Calculations on AuCo3Sn4 in P2/m, monoclinic with DFT-PBEsol yield a mean nearest-neighbour (NN) distance of cobalt for a coordination number of 8 of 2.599 Å.